Computed values

RbHgAsSe3 (No. 11)
functional: r²SCAN+rVV10
quadrupole coupling size (Hg): 148 MHz
highest NQR line (Hg): 81.6 MHz

Y3MgIr2PdZn2 (No. 38)
functional: r2SCAN
quadrupole coupling size (Ir): 397 MHz
highest NQR line (Ir): 204 MHz

SrAu (No. 63)
functional: r2SCAN
quadrupole coupling size (Au): 167 MHz
highest NQR line (Au): 88.0 MHz

SmIr3B2 (No. 191)
functional: r2SCAN
quadrupole coupling size (B): 0.251 MHz
highest NQR line (B): 0.125 MHz